BaRu<sub>2</sub>Ge<sub>2</sub> (Fddd, orthorhombic), neutral ruthenium interstitial, 30-atom cell, μ<sub>i</sub> = μ<sub>i</sub>(pure element) / r2SCAN+SOC (remark: doubtful: it includes the strain energy of another functional's geometry) / formation energy E<sub>f</sub> 2.71 eV